Compound & Symmetry & Case & Method & Remark & Result & measured \\
\hline
Sc$_{2}$TeSe$_{2}$ (011) & Immm, orthorhombic & Se termination above Sc, from the bulk band edges & r2SCAN+rVV10 & - & electron affinity 4.64 eV & - \\
Ca$_{2}$CrSbO$_{6}$ (001) & P2$_{1}$/c, monoclinic & 2 O termination above CrSb, from the bulk band edges & r2SCAN+U & - & ionization potential (IP) 5.61 eV & - \\
MgGeN$_{2}$ (magnesium germanium nitride) & Cm, monoclinic & Li$_{Mg}$ defect, site 2a at 0.25 0 0.75, in equilibrium with the phases into which the crystal would decompose & r2SCAN with HSE06 band edges & further charges may be stable & defect formation energy at the valence band maximum (q = 0) 2.01 eV; defect formation energy at the valence band maximum (q = -1) 2.83 eV & - \\
wurtzite CdSe & P63mc & Li on Cd's site & r2SCAN+rVV10 with HSE06 band edges & - & ε(−1/0) − E$_{v}$ 0.10 eV; E$_{c}$ − ε(−1/0) 1.49 eV & CdSe (P63mc): defect level above the valence band = 0.109 eV (for Li, acceptor) \\
ordered AgInTe$_{1.5}$S$_{0.5}$ & C2, monoclinic & In$_{Ag}$ defect, in the growth that favours it most & r2SCAN+rVV10 with HSE06 band edges & further charges may be stable & defect formation energy at the valence band maximum (q = +2) -0.27 eV; defect formation energy at the valence band maximum (q = +1) 0.61 eV; defect formation energy at the valence band maximum (q = 0) 1.41 eV & - \\
VBr3 & P-1 & - & r2SCAN+U+rVV10 & - & monolayer thickness t (top to bottom atomic plane) 2.95 angstrom; interlayer d-spacing of the bulk 6.15 angstrom; closest interlayer contact distance 3.81 angstrom & - \\
C-type yttrium oxide & - & F$_{O}$-Ge$_{Y}$ pair & DFT (r2SCAN) & some electrons of F_O–Ge_Y(-4) may be the host's own; the host may rearrange around F_O–Ge_Y(-4); some electrons of Ge_Y(-3) may be the host's own & binding energy of the complex for (F$_{O}$–Ge$_{Y}$)′′′′ formed from F$_{O}$′ + Ge$_{Y}$′′′ (> 0 is attractive) 0.91 eV & - \\
theta-Al2O3 & C2/m & Hf on Al's site next to Hf on Al's site & hybrid DFT (HSE06) & the host may rearrange around Hf_Al–Hf_Al(-1) & binding energy of the complex for (Hf$_{Al}$–Hf$_{Al}$)′ formed from Hf$_{Al}$′ + Hf$_{Al}^{×}$ (> 0 is attractive) 0.93 eV & - \\
Hf3NbO & Pm-3m & (110) surface, ending in HfNbO over 2 Hf & DFT (r2SCAN) & - & vacuum work function 3.13 eV & - \\
Y$_{3}$AlN (111) & Pm-3m, cubic & a half-occupied layer of N termination above Y$_{3}$Al & DFT (r2SCAN) & - & outward shift δz of outer N atoms with respect to mid-slab -0.41 angstrom & - \\
Ta5Si2.25Ge0.75 & I4/mcm & random alloy & DFT (r2SCAN) & - & ΔE$_{f}$ -0.60 eV/atom & - \\
ordered InAs$_{0.25}$P$_{0.75}$ & P-43m, cubic & neutral V$_{In}$ defect, In-rich & r2SCAN+rVV10 & - & formation energy without structural relaxation 4.79 eV & - \\
cubic antiperovskite Sr$_{3}$SnO (110) & - & a half-occupied layer of Sr termination above SrSnO & r2SCAN+rVV10 & - & outward shift δz of outer Sr atoms with respect to mid-slab -0.40 angstrom & - \\
Ge$_{2}$SiS$_{4}$ (100) & P2$_{1}$/c, monoclinic & Ge termination above S, from the bulk band edges & hybrid DFT (HSE06) & - & electron affinity 3.01 eV & - \\
SnTe$_{3}$O$_{8}$ & Ia-3, cubic & Sb$_{Te}$ defect & DD-RSH-CAM & - & ε(0/+1) − E$_{v}$ 1.95 eV; E$_{c}$ − ε(0/+1) 3.86 eV; ε(−1/0) − E$_{v}$ 2.26 eV; E$_{c}$ − ε(−1/0) 3.55 eV & - \\
Sr$_{3}$P$_{14}$ (010) & P2$_{1}$/c, monoclinic & a half-occupied layer of SrP$_{2}$ termination above P & DFT (r2SCAN) & - & outward shift δz of outer P atoms with respect to mid-slab -0.06 angstrom; outward shift δz of outer Sr atoms with respect to mid-slab -0.43 angstrom & - \\